2-atom In cluster on Si(100)-(2×1):H with one H on each dimer atom, most stable isomer lying flat on the surface by r2SCAN+rVV10 (remark: the flat form isn't level) -> minimum In-In interatomic distance in the cluster 3.41 Å, min. distance to a surface hydrogen atom 2.03 Å, net Bader charge of the cluster 0.79 e, net spin magnetisation of the cluster by Hirshfeld partitioning 0.0 Bohr magnetons, cluster adhesion energy referenced to the unrelaxed gas-phase cluster in its supported shape (positive means bound) 1.47 eV